WRh3 intermetallic [I4/mmm], (100)-oriented surface, d_slab = 5.7 Å
functional: DFT-r2SCAN
mean NN distance: 2.587 Å
film thickness measured between the outermost atomic centers: 3.945 Å
minimum nearest-neighbour distance: 2.524 Å

AlGaPSb [Pm], Sn substitutional on Al (Sn_Al) (site 1 of 3), substituted fraction x = 1/12
functional: DFT-r2SCAN
calculated max. energy gap near EF: 0.324 eV
calculated energy separation between the highest filled and lowest empty states: 0.000 eV

Hf2Rh6C (hafnium rhodium carbide) [Fm-3m], (111)-oriented surface, d_slab = 9.2 Å
functional: DFT-PBEsol
surface energy σ: 2.58 J/m^2

Cs2SnHgBr6 (cesium tin mercury bromide) [R-3], (11-20)-oriented surface, d_slab = 12.0 Å
functional: DFT-r2SCAN
ionisation energy: 5.77 eV

Na2Li2PbSb2 (sodium lithium lead antimonide), (10-11)-cut slab, ~8 Å thick, indexed on the ordered crystal's axes
functional: DFT-PBEsol
lattice parameter a: 4.920 Å
unit-cell parameter b: 17.11 Å
mean NN distance: 2.853 Å
thickness between the outermost atoms: 6.422 Å

SrHfCu4Al2 intermetallic [P-6m2], Au substitutional on Cu (Au_Cu) (7-fold site), substituted fraction x = 1/16
functional: DFT-r2SCAN
energy of substitution: -0.83 eV

BaMnPtO6 (barium manganese platinum oxide) [P312], (11-20)-oriented surface, d_slab = 10.2 Å
functional: DFT-r2SCAN
maximum local spin moment: 2.484 μ_B

Au4InSn2 [Pbam], (010) surface, 5.2 Å film
functional: DFT-r2SCAN
surface energy σ: 0.59 J/m^2